We ran r2SCAN+rVV10 on BaTiO3(110) (P4mm) deposited on Si(110) (Fd-3m), fit 2 and found that its work of separation W_sep is 1.92 J/m², its shortest interatomic distance across the interface is 1.69 angstrom and its interface dipole Δ is -1.29 eV.
We ran r2SCAN+rVV10 on BaNb4O6(100) (P4/mmm) deposited on NiSi2(110) (Fm-3m) and found that its work of separation W_sep is 2.31 J/m², its shortest interatomic distance across the interface is 2.62 angstrom and its work function difference (BaNb4O6 minus NiSi2) is -1.38 eV.
When KI(110) (Fm-3m) deposited on InP(110) (F-43m) is calculated with r2SCAN+rVV10, the work of separation W_sep is 0.327 J/m², the shortest interatomic distance across the interface is 3.05 angstrom and the interface dipole Δ is -1.51 eV.
When As2Te3(001) (C2/m) deposited on CaH2(001) (Pnma) is calculated with r2SCAN+rVV10, the work of separation W_sep is 0.475 J/m², the shortest interatomic distance across the interface is 1.65 angstrom and the interface dipole Δ is 0.790 eV.
When Cu2ZnGeS4(001) (I-42m) deposited on Ca3Ti2O7(110) (Cmc21), fit 2 is calculated with r2SCAN+rVV10, the work of separation W_sep is 0.713 J/m², the shortest interatomic distance across the interface is 1.96 angstrom and the interface dipole Δ is 0.955 eV.
When Cu(111) bonded to LiCl(110) is calculated with r2SCAN+rVV10 (remark: this method failed a lab check: a work of adhesion's change between two substrates), the work of separation W_sep is 0.560 J/m², the W_adh (upper limit 2 × metal surface energy) is 0.555 J/m² and the contact angle (CA) is 134 °.
We ran r2SCAN+rVV10 on P-6m2 MoP(0001) on P63/mmc Co(0001), fit 2 and found that its work of separation W_sep is 4.90 J/m², its shortest interatomic distance across the interface is 2.43 angstrom and its work function difference (MoP minus Co) is -0.867 eV.
We ran r2SCAN+rVV10 on MgAu(110) (Pm-3m) deposited on Pt2Ge(10-11) (P-62m) and found that its work of separation W_sep is 2.46 J/m², its shortest interatomic distance across the interface is 2.57 angstrom and its work function difference (MgAu minus Pt2Ge) is -1.03 eV.
We ran r2SCAN+rVV10 on Gd2O3(110) (Ia-3) deposited on CaPtO3(110) (Cmcm) and found that its work of separation W_sep is 2.20 J/m², its shortest interatomic distance across the interface is 2.02 angstrom and its interface dipole Δ is -2.04 eV.
When Fm-3m Ca(111) on Cmcm AgCuS(100) is calculated with r2SCAN+rVV10 (remark: this method failed a lab check: work of separation), the work of separation W_sep is 3.71 J/m².
When Mo2N(101) (I41/amd) deposited on SnTe(110) (Fm-3m) is calculated with r2SCAN+rVV10 (remark: this method failed a lab check: work of separation), the work of separation W_sep is 2.79 J/m².
We ran r2SCAN+rVV10 on Fm-3m NdTe(100) on Fm-3m Cu(100) and found that its work of separation W_sep is 1.68 J/m², its shortest interatomic distance across the interface is 2.65 angstrom and its work function difference (NdTe minus Cu) is -1.57 eV.
We ran r2SCAN+rVV10 on LiZnN(110) (F-43m) deposited on BaSnO3(110) (Pm-3m) and found that its work of separation W_sep is 2.08 J/m², its shortest interatomic distance across the interface is 1.76 angstrom and its interface dipole Δ is -1.38 eV.
When SrHBr(001) (P4/nmm) deposited on GaN(110) (F-43m) is calculated with r2SCAN+rVV10, the work of separation W_sep is 0.266 J/m², the shortest interatomic distance across the interface is 2.87 angstrom and the interface dipole Δ is -0.503 eV.
We ran r2SCAN+rVV10 on Os(0001) bonded to Ta2C(0001) and found that its work of separation W_sep is 6.37 J/m², its W_adh (upper limit 2 × metal surface energy) is 6.37 J/m², its contact angle (CA) is 41.7 ° and its equilibrium interface separation deq is 2.33 angstrom.
When LiOH(001) (P4/nmm) deposited on CsPbF3(100) (Pm-3m) is calculated with r2SCAN+rVV10, the work of separation W_sep is 0.476 J/m², the shortest interatomic distance across the interface is 1.80 angstrom and the interface dipole Δ is -0.155 eV.